compound & space group & theory & volume per atom [Å³ per atom] \\
\hline
Sc5ZrIn4 & P4/mmm & r2SCAN & 23 \\